DFT results

We ran r2SCAN on TaMn2Ni9 (P4/mmm) and found that its NN Mn–Ni separation is 2.49 Å, its Ni–Ni nearest-neighbor distance is 2.51 Å and its NN Ta–Ni separation is 2.54 Å.
We ran r2SCAN on YRh$_{4}$Ga$_{2}$Al (R$\bar{3}$m) and found that its interband ε$_{2}$ at 3 eV is 13 and its interband ε$_{2}$ at 5 eV is 7.4.
We ran r2SCAN+SOC on NaAg$_{2}$SbS$_{4}$ (I$\bar{4}$2m) and found that its r2SCAN band gap with spin-orbit coupling is 1.10 eV.
We ran r2SCAN+U on Rb$_{6}$PuO$_{6}$ (R$\bar{3}$) and found that its μ_Pu is 2.23 Bohr magnetons and its μ_O is -0.10 Bohr magnetons.
When Al$_{2}$TeS$_{2}$ (I4$_{1}$md) is calculated with r2SCAN+rVV10 shifted to the HSE06 gap, the refractive index n (λ → ∞) is 2.35, the optical permittivity ε$_{opt}$ is 5.50, the refractive index at 589 nm is 2.47, the optical birefringence (λ → ∞) is 0.013, the optical anisotropy Δn (589 nm) is 0.010 and the Abbe number is 14.
When Y$_{3}$Pd$_{4}$Sn (Pm) is calculated with r2SCAN, the maximum ρλ over the transport axes is 26.4 ×10⁻¹⁶ Ω m².
When La$_{3}$RhIn (C2/m) is calculated with r2SCAN, the average volume per atom is 31.3 Å³ per atom.
We ran r2SCAN+rVV10 on TlInAt2 (R-3m) and found that its m$_{e}$* in the ab plane is 0.24 m_e and its electron effective mass along the c axis is 0.25 m_e.